{"formula": "ScNi2B2C", "sg": "I4/mmm", "case": "(100) surface, 5.0 Å film", "xc": "DFT-PBEsol", "DOS within ~0.2 eV of E_F [states/eV per atom]": 0.631}
{"formula": "Ti2WCu(1 1 0) slab", "sg": "P4/mmm", "case": "8.9 Å film", "xc": "WC", "DOS within ~0.2 eV of E_F [states/eV per atom]": 1.069}
{"formula": "Ta2Mo3", "sg": "R-3m", "case": "(0001) surface, 13.9 Å film", "xc": "DFT-HSE06", "DOS within ~0.2 eV of E_F [states/eV per atom]": 0.561}
{"formula": "Sc2HfGa", "sg": "P4/mmm", "xc": "PBEsol+SOC", "DOS within ~0.2 eV of E_F [states/eV per atom]": 0.959}